crystal  case  functional  remark  result
gaseous CH2  -  r²SCAN-D4//PBE0-D3(BJ)  -  relative energy of the broken-symmetry singlet (triplet = 0) 33.6 kJ/mol
gaseous ReCl5  -  PBE0-D3(BJ)  -  relative energy of the broken-symmetry singlet (triplet = 0) 28.9 kJ/mol
gaseous MoHI3  -  ωB97M(2)//PBE0-D3(BJ)  -  relative energy of the broken-symmetry singlet (triplet = 0) 32.6 kJ/mol
gaseous Ru(iPr-amd)2  iPr-amd: N,N'-diisopropylacetamidinato  PBE0-D3(BJ)  -  relative energy of the broken-symmetry singlet (triplet = 0) 34.0 kJ/mol
gaseous [V(NMe2)4]2  -  r²SCAN-D4//PBE0-D3(BJ)  a ground state's spin is unsure  relative energy of the broken-symmetry singlet (triplet = 0) 0.0 kJ/mol
gaseous RhF5  -  r²SCAN-D4//PBE0-D3(BJ)  -  energy of the broken-symmetry singlet relative to the triplet 22.7 kJ/mol; energy of the quintet relative to the triplet 16.5 kJ/mol
gaseous RhI  -  ωB97M-V//PBE0-D3(BJ)  spin-orbit coupling is treated only roughly  relative energy of the broken-symmetry singlet (triplet = 0) 29.0 kJ/mol
gaseous NbCl3  -  ωB97M(2)//PBE0-D3(BJ)  -  relative energy of the broken-symmetry singlet (triplet = 0) 19.9 kJ/mol
gaseous [V(CF3)4]2  -  r²SCAN-D4//PBE0-D3(BJ)  a ground state's spin is unsure  relative energy of the broken-symmetry singlet (triplet = 0) 0.1 kJ/mol
gaseous [VPh4]2  -  r²SCAN-D4//PBE0-D3(BJ)  a ground state's spin is unsure  relative energy of the broken-symmetry singlet (triplet = 0) 0.1 kJ/mol
gaseous Ru(OAc)2  -  PBE0-D3(BJ)  -  relative energy of the broken-symmetry singlet (triplet = 0) 35.3 kJ/mol
gaseous NiCl2(OH2)  -  ωB97M(2)//PBE0-D3(BJ)  -  relative energy of the broken-symmetry singlet (triplet = 0) 48.0 kJ/mol
gaseous NiCl2(NCMe)  NCMe: acetonitrile  ωB97M-V//PBE0-D3(BJ)  -  relative energy of the broken-symmetry singlet (triplet = 0) 53.8 kJ/mol
gaseous Fe(allyl)2  -  ωB97M(2)//PBE0-D3(BJ)  -  relative energy of the broken-symmetry singlet (triplet = 0) 49.7 kJ/mol
gaseous WOCl2  -  PBE0-D3(BJ)  a ground state's spin is unsure  energy of the broken-symmetry singlet relative to the triplet 13.2 kJ/mol
gaseous TiEt2  -  ωB97M(2)//PBE0-D3(BJ)  -  relative energy of the broken-symmetry singlet (triplet = 0) 30.4 kJ/mol
gaseous ZrCl2  -  r²SCAN-D4//PBE0-D3(BJ)  a ground state's spin is unsure  relative energy of the broken-symmetry singlet (triplet = 0) 16.2 kJ/mol
gaseous Ru(dmae)2  dmae: 2-dimethylaminoethoxo  ωB97M(2)//PBE0-D3(BJ)  a ground state's spin is unsure  relative energy of the broken-symmetry singlet (triplet = 0) -0.8 kJ/mol
gaseous ReF5  -  ωB97M-V//PBE0-D3(BJ)  -  relative energy of the broken-symmetry singlet (triplet = 0) 35.3 kJ/mol
gaseous MoO2  -  r²SCAN-D4//PBE0-D3(BJ)  -  relative energy of the broken-symmetry singlet (triplet = 0) 19.2 kJ/mol
gaseous MoEt4  -  r²SCAN-D4//PBE0-D3(BJ)  -  relative energy of the broken-symmetry singlet (triplet = 0) 49.4 kJ/mol
gaseous PtF6  -  PBE0-D3(BJ)  spin-orbit coupling is treated only roughly  relative energy of the broken-symmetry singlet (triplet = 0) 16.8 kJ/mol
gaseous ReI5  -  PBE0-D3(BJ)  -  relative energy of the broken-symmetry singlet (triplet = 0) 27.7 kJ/mol
gaseous [V(vinyl)4]2  -  ωB97M(2)//PBE0-D3(BJ)  a ground state's spin is unsure; a species has a lower, rearranged form  relative energy of the broken-symmetry singlet (triplet = 0) 1.9 kJ/mol